H_i defect in amorphous In-Sc oxide, cation ratio In:Sc = 5:1, mean over sites by DFT-r2SCAN (remark: a learned potential made the glass; not checked against measurements; the RPA puts such levels lower in energy) -> position of the (+1/-1) defect level below the bottom of the conduction band (hydride centres only in the -1 state) -1.10 eV
polar orthorhombic (Pca21) Hf0.5Zr0.5O2 with Ti on 12.5% of the cation sites, (001) film at -2% biaxial strain, one quasi-random Hf14Zr14Ti4O64 cell, uniform polarization reversal with the polar and spacer layers swapping roles by r2SCAN+rVV10 (remark: this method missed its lab check; real films switch at far lower fields) -> intrinsic Ec from the steepest slope of the path (forward) 15.9 MV/cm, intrinsic Ec from the steepest slope of the path (backward) 15.3 MV/cm
Pd(111) (clean surface), reacted InMe3 (split into CH3In (on Pd) and 2 × CH3 (on Pd)), coverage 0.95 per nm² by r2SCAN on r2SCAN+rVV10 geometries (remark: other products may be lower) -> Φ_(surface+adsorbate) 4.47 eV
a Si dangling bond (backed by three Si) with added H near the interface of HfO2/SiO2 on Si(001), 0.6 Å into the Si from interface 1, the upper (001) face of Si against SiO2 by HISS (remark: one site in one model; a lower structure may be missing; the same calculation in HSE06 missed its lab check) -> energy of the passivation reaction with respect to free H2 molecules, for a Fermi level at the center of the Si bandgap (negative values exothermic) -1.24 eV
a-InGaZnO4 obtained at a quenching rate of 3 K ps⁻¹, O atom (neighbours Ga at 1.83 Å (which has 4 O), Zn at 2.01 Å (4 O), Zn at 2.05 Å (5 O), Zn at 2.30 Å (5 O)), defect-free, quenched sample 8, 1 eV broadening, energy scale calibrated to ZnO's measured peak by r2SCAN with half a core hole (remark: not checked against measurements; a learned potential made the glass) -> absolute height of the 1st of 4 peaks in the oxygen K-edge absorption spectrum 1.09 Mb, O K-edge absorption cross section at the 2nd of 4 peaks 1.10 Mb, O K-edge absorption cross section at the 3rd of 4 peaks 0.86 Mb, maximum cross-section of the 4th of 4 peaks in the O K-edge absorption spectrum 0.80 Mb
zinc-blende indium phosphide (F-43m, cubic), sulfur substituting for phosphorus adjacent to a phosphorus vacancy (SP–VP), charge +1, spin 1/2, about C1 symmetry, nucleus: In with 2 P at 2.63 to 2.71 Å and 2 In at 3.22 to 3.23 Å, 3.22 Å from the atom with the most spin by r2SCAN on HSE06 geometries (remark: this charge is never the stable one) -> spin density integrated over the atom's Voronoi cell 0.141 electrons
argutite (germanium dioxide), gallium substituting for germanium (GaGe), charge 0, spin 1/2, about Cs symmetry, nucleus: O with 2 Ge at 1.84 to 1.86 Å and 1 Ga at 1.95 Å, 2.75 Å from the atom with the most spin, mean of 2 alike by DD-PBE0 on HSE06 geometries -> a_iso(¹⁷O) -2.74 MHz, ¹⁷O anisotropic HFCC A_aniso (A∥ = A_iso + 2A_aniso) -3.99 MHz, ¹⁷O CQ 7.26 MHz, spin density integrated over the atom's Voronoi cell 0.020 electrons
OH-terminated amorphous SiO2 (4.1 OH nm⁻²), band of the Si-O stretch of O bonded to Hf and Si (mixed with the motion of the slab's own bonds; the lower in wavenumber of 2 such; one mode per cell) at the reacting site before the step O-H* + (O)2Hf(C5H5)(NMe2)* → (O)3Hf(C5H5)* + HNMe2 (earlier: HfCp(NMe2)3 binds at O-H and loses NMe2 as HNMe2, then the grafted group loses NMe2 as HNMe2 to another O-H), 1.5 nm² cell by rev-vdW-DF2 (remark: such values missed their lab check in r2SCAN+rVV10; one small patch, and a learned potential made the glass) -> vibrational frequency in the harmonic approximation 928 cm-1
a free-standing (-111) film of 6 cation layers cut from monoclinic (P21/c) ZrO2, bare, doped with 2 Sm for Zr and 1 O vacancy per 44 Å² cell, dopants in the second cation layer by r2SCAN+rVV10 (remark: not checked against measurements; includes a move of the O vacancy to the surface; the k-mesh can miss a band edge; 4f levels left out) -> ionization energy of the surface near the dopants 6.58 eV, far-side ionization potential (IP) 6.84 eV, electron affinity of the surface near the dopants 2.56 eV, electron affinity (EA) at the face farther from the dopants 2.81 eV, computed band gap Eg (counting any surface states) 4.03 eV
amorphous In-Ga-Zn-O (In:Ga:Zn = 2:1:2), In atom (bonded to 5 O at 2.04 to 2.19 Å), defect-free, quenched sample 7 by LAK on r2SCAN geometries (remark: such values missed their lab check, which had only other elements; a learned potential made the glass) -> ¹¹⁵In nuclear quadrupole coupling constant (C_Q) 184 MHz
Ge transport along the (11-22)/[1-100] symmetric tilt grain boundary in hexagonal close-packed Ru by DFT-PBEsol (remark: the same calculation in r2SCAN missed its lab check) -> energy of substitutional Ge above the most favourable Ge configuration there 0.00 eV, energy of the Ge_Ru–V_Ru pair relative to the most stable Ge state there 2.04 eV
monoclinic hafnium oxide, osmium substituting for hafnium (OsHf), charge +1, spin 3/2, about C1 symmetry, nucleus: O with 1 Os at 1.95 Å and 2 Hf at 2.19 to 2.22 Å, 1.95 Å from the atom with the most spin by DFT-HSE06 -> Np↑ − Np↓ in the atom's PAW sphere 0.116 electrons
wurtzite GaN (P63mc), As on N's site next to P on N's site, charge +1, spin 1/2, about C1 symmetry, nucleus: Ga with 3 N at 1.92 to 1.93 Å and 1 As at 2.29 Å, 2.29 Å from the atom with the most spin, the higher in isotropic coupling's size of 2 such by r2SCAN on HSE06 geometries (remark: the isotropic part lacks core polarization; in a test radical the isotropic part was over 25% off the all-electron value) -> isotropic hf interaction constant a of ⁶⁹Ga -31.5 MHz, Ga-69 dipolar hyperfine constant A_dip (A∥ = A_iso + 2A_dip) -1.58 MHz
Ni thermal ALD on the Ni(111) surface with alternating Ni(dmap)2 and Si2H6 pulses, Ni(dmap)2 first, doses: 10 Pa for 2 s then 100 Pa for 10 s, with 5 s purges, dmap: 1-dimethylamino-2-propoxide by a mean-field microkinetic model on rev-vdW-DF2 (worse than guessing on published processes) (remark: this model missed its lab check; may miss an oxide, with no Hubbard U; the model has no sink for the precursor's carbon, so any that stays limits growth; no growth of Ni, with solid SiO2 favoured; that may be false, as this functional puts deposition too far uphill) -> net per-cycle Ni growth at 100 °C 0.00 atoms/nm²
RuAl(110) with 9.0 F per nm² on its terrace, etch step *RuF4 + *F → RuF5(g) (the Ru is an adatom, and takes F from the terrace), 1.00 nm² cell by rev-vdW-DF2//r2SCAN+rVV10 (remark: not checked against measurements; its electronic state is in doubt; other bonds change too; r2SCAN+rVV10's magnetism here may be an artefact; the open-shell product is less sure) -> negative of the adsorption energy of the gaseous product in its most stable adsorbed form found 4.21 eV
bare hexagonal La2O3(0001), reaction La* + 3 Htfac(g) → La vacancy holding 3 H + La(tfac)3(g) (tfac = trifluoroacetylacetonate) at a top La atom (originally bonded to 6 O), 1.20 nm² cell by HSE06-D3(BJ)//r2SCAN+rVV10 (remark: r2SCAN+rVV10 missed its lab check on which materials etch) -> total reaction energy per atom removed -1.96 eV
non-crystalline Ga2O3, O atom (bonded to 3 Ga at 1.82 to 2.00 Å) (the 3rd highest in coupling of 3 such), defect-free, quenched sample 8 by r2SCAN with semicore states (remark: such values missed their lab check; a learned potential made the glass) -> nuclear quadrupole coupling constant C_Q of ¹⁷O 4.70 MHz
single Pt adatom at a square-microfacet (A-type) step on the Ti(0001) surface by RPBE (remark: the same calculation in r2SCAN+rVV10 missed its lab check on metal adatoms) -> Ead at the lower side of the step edge (isolated-atom reference, negative = stable) -7.024 eV
methyl-terminated OSG (SiCOH) with Me/Si = 1.0 (Si22C22O33H66 cell), reaction Si-O + CH3OH → Si-OCH3 + H-O of one molecule with one Si-O bond, at one 1.63 Å bond picked as typical, with the attacked Si bonded to 3 O and 1 C, and the leaving O to 2 Si at an angle of 130° to the bond by transition-state theory on r2SCAN+rVV10 (remark: not checked against measurements; the glass is a bond-switching model; no tunnelling or back reaction) -> base-10 logarithm of the ZPE-inclusive rate prefactor in s⁻¹ at 900 °C 12.5
amorphous In-Ga-Zn-O (In:Ga:Zn = 1:4:1), O atom (neighbours Ga at 1.82 Å (which has 4 O), Ga at 1.87 Å (4 O), Ga at 2.19 Å (5 O); 2.62 Å from the defect) at an O vacancy (charge +2; the missing O was bonded to 2 Ga and 1 Zn; nearest metals Ga at 1.6 Å, Ga at 2.4 Å, Zn at 2.7 Å, Ga at 3.0 Å and Ga at 3.5 Å), 1 eV broadening, energy scale calibrated to ZnO's measured peak by LAK with a full core hole on r2SCAN geometries (remark: such values missed their lab check; a learned potential made the glass; includes a lasting rearrangement of the glass) -> O K-edge XANES onset energy at σ = 0.25 Mb 532.24 eV, O K-edge absorption centroid position in the 528–548 eV window 538.55 eV, O K-edge XAS peak position (1st of 3 peaks) 533.8 eV, O K-edge NEXAFS peak energy (2nd peak out of 3) 535.7 eV, O K-edge photoabsorption peak location (no. 3 of 3) 539.9 eV
unmodified cobalt (0001), ordered monolayer of the thiol C6H5F9S (R-SH → RS* + ½ H2, R = 1H,1H,2H,2H-perfluorohexyl), 3.17 molecules per nm², 1 per cell by optB88-vdW on rev-vdW-DF2 geometries (remark: not checked against measurements; uncertain by about 0.2 μB) -> coating-induced spin moment change of the ferromagnetic slab -0.8 μB per molecule
bare Ir(111), band of the in-plane vibration of H bonded to three Ir (the lower in wavenumber of 2 such; one mode per cell) at the reacting site after the step SiHMe3 → SiMe3* + H*, 1.0 nm² cell by DFT-PBEsol (remark: not checked against measurements; the product may have lower forms) -> absolute IR intensity A per cell (E-field perpendicular to the surface) 0.0 km/mol
MoH2Cp2 adsorbed on Mo(321) precovered with 6.6 CO per nm², 1.67 nm² cell by RPBE//rev-vdW-DF2 (remark: the same calculation in rev-vdW-DF2 missed its lab check on clean surfaces; an adsorbate's ring lies on the surface, and has nearly left its metal; it may split as it lands) -> E_ads − E_ads(clean surface), positive if weaker 1.17 eV
gas-phase formation of ScH2Cl and BH2Cl from ScHCl2 and BH3 via ligand exchange by ωB97X-D3(BJ) -> ΔS of reaction at 1 bar and 298 K 11.5 J/(mol K), reaction zero-point energy change ΔE_ZPE -4.3 kJ/mol